Sr-site-substituted SrTiO3 in the perovskite structure (4 Ba per 8 f.u.), one quasi-random cell, (111) film at 0% biaxial strain, space group Cc, pseudocubic axes a ≤ b ≤ c by PBEsol (remark: the same calculation in PBEsol on the r2SCAN+rVV10 structure missed its lab check; for one orientation of the dopants) -> optical permittivity along a 6.13, optical permittivity along b 6.08, optical permittivity along c 6.08
rutile-type TiO2–ZrO2 superlattice with (100) interfaces, space group P2, 7 then 1 cation planes repeated, stress-free, crystal axes of the rutile prototype by PBEsol on r²SCAN+rVV10 geometries (remark: this method missed its lab check; the rutile cell can't hold a distortion that may lower it) -> optical permittivity along a 7.12, optical permittivity along b 7.16, optical permittivity along c 8.37
rutile TiO2 with 3 Ti replaced by V and 1 by Li in a supercell of 16 formula units, most stable of the configurations tested, unstressed, monoclinic Cm, axes as in ideal rutile with a ≤ b by LDA (remark: the same calculation in PBEsol on the r2SCAN+rVV10 structure missed its lab check) -> optical permittivity along a 7.30, optical permittivity along b 7.30, optical permittivity along c 8.39
a (101) superlattice of rutile TiO2 and GeO2, 3 and 1 cation planes in turn, stress-free, space group P21/c, the ideal rutile cell's axes by PBEsol on r²SCAN+rVV10 geometries (remark: this method missed its lab check) -> optical permittivity along a 6.40, optical permittivity along b 6.50, optical permittivity along c 7.50
anatase TiO2 supercell of 16 formula units with 1 Ti replaced by B and 1 H added interstitially, most stable configuration found, fully relaxed cell, P1 symmetry, ideal anatase axes with a ≤ b by LDA (remark: the same calculation in PBEsol on the r2SCAN+rVV10 structure missed its lab check) -> optical permittivity along a 6.65, optical permittivity along b 6.50, optical permittivity along c 5.97
rutile TiO2 with 1 Ti replaced by Lu and 1 by Ta in a supercell of 16 formula units, most stable of the configurations tested, unstressed, monoclinic Cm, axes as in ideal rutile with a ≤ b by LDA (remark: the same calculation in PBEsol on the r2SCAN+rVV10 structure missed its lab check; the rutile cell can't hold a distortion that may lower it) -> optical permittivity along a 7.04, optical permittivity along b 7.04, optical permittivity along c 8.32
anatase-type TiO2 with Ti-site co-doping by 1 Zn and 1 W per 16 formula units, lowest-energy configuration found, zero stress, space group Pmm2, ideal anatase axes a ≤ b by LDA (remark: the same calculation in PBEsol on the r2SCAN+rVV10 structure missed its lab check) -> optical permittivity along a 6.74, optical permittivity along b 6.70, optical permittivity along c 6.03
coherent, periodic (110) multilayer of perovskite-phase BaTiO3 and BaZrO3, 2 and 2 cation planes in turn, stress-free, space group Pma2, pseudocubic axes a ≤ b by PBEsol on r²SCAN+rVV10 geometries (remark: this method missed its lab check) -> optical permittivity along a 5.51, optical permittivity along b 5.51, optical permittivity along c 5.11